DFT results

We ran r2SCAN+rVV10 on a C atom (bonded to 2 F and C, and to O of the surface) of intact adsorbed hexafluorobutadiene on clean monoclinic HfO2(001) slab (coverage 0.95 per nm²) (remark: the surface is metastable, as it has a lower form; at best metastable, as a reacted form is lower; a bond of the surface opens) and found that its shortest bond length C-F is 1.34 Å, its longest bond length C-F is 1.48 Å, its bond length C-C is 1.51 Å, its bond length C-O (to the surface) is 1.33 Å and its height above the adsorbate-free surface's top heavy atom is 1.0 Å. When a C atom (in C5HF6O2; bonded to 3 F and C; one of 2 alike) of reacted hexafluoroacetylacetone (enol) (split into C5HF6O2 (on Ti) and H (on O)) on bare rutile-phase TiO2 (110) substrate (coverage 0.87 per nm²) is calculated with r2SCAN+rVV10 (remark: other products may be lower), the shortest bond length C-F is 1.33 Å, the longest bond length C-F is 1.35 Å, the bond length C-C is 1.54 Å and the height above the adsorbate-free surface's top heavy atom is 2.5 Å.